DFT results

PBEsol on r2SCAN geometries run on an extra Ru atom in amorphous AlN, Fermi level at mid-gap (remark: not checked against measurements; a learned potential made the glass) finished: energetically favoured charge state = 0.00 e
PBEsol on r2SCAN geometries run on an extra Ru atom in hydrogenated amorphous silicon carbonitride (SiCN:H) with 21% H, Fermi level at mid-gap (remark: not checked against measurements; the glass is a bond-switching model; the guest binds to a flaw of the glass in some cells; this method may prefer other sites) finished: energetically favoured charge state = 0.00 e
DD-PBE0 on r2SCAN geometries run on K atom inserted into amorphous Ga2O3, E_F = (E_VBM + E_CBM)/2 (remark: not checked against measurements; a learned potential made the glass) finished: energetically favoured charge state = 1 e
HSE06 on r2SCAN geometries run on an extra In atom in hydrogenated amorphous carbon (a-C:H) with 36% H, Fermi level at mid-gap (remark: not checked against measurements; the glass is a bond-switching model; the cell was lower at charge 0, which isn't counted) finished: energetically favoured charge state = 1 e
PBEsol on r2SCAN geometries run on Cu interstitial in carbon-doped oxide (SiCOH) with CH3:Si = 2:3, E_F = (E_VBM + E_CBM)/2 (remark: not checked against measurements; the glass is a bond-switching model) finished: energetically favoured charge state = 1 e
r²SCAN run on Al atom inserted into amorphous Zr2Al2O7, E_F = (E_VBM + E_CBM)/2 (remark: not checked against measurements; a learned potential made the glass) finished: energetically favoured charge state = 3 e
r2SCAN+rVV10 on r2SCAN geometries run on Al atom inserted into amorphous In2O3, E_F = (E_VBM + E_CBM)/2 (remark: not checked against measurements; a learned potential made the glass) finished: energetically favoured charge state = 3 e
PBEsol on r2SCAN geometries run on an extra Sb atom in amorphous SiO2, Fermi level at mid-gap (remark: not checked against measurements; a learned potential made the glass) finished: energetically favoured charge state = 0.00 e